HSE06 predicts that AlV$_{6}$Zn (#38) (at the lattice parameters of V$_{6}$AlSn) has a computed E$_{g}$ of 0.0 eV. HSE06 predicts that Ba2CaB2Se4S2 (P-1) has a computed E$_{g}$ of 2.8 eV. r²SCAN+rVV10 gives C$_{3}$Ta$_{2}$Ti$_{2}$ (#160) an electronic density of states near the Fermi level (within about 0.2 eV) of 0.411 states/eV per atom. r²SCAN gives Sc2Se2Te (Immm) (at 1 GPa) a computed minimum direct band gap of 1.509 eV.